DFT results

With DFT (PBEsol), we obtain for CsKNaLuF6 (I-4) (remark: doubtful: the cell and its end members may not have kept one structure) an alloy formation enthalpy from the I4/m parent compounds K2NaLuF6 and Cs2NaLuF6 of 8.330 meV atom⁻¹.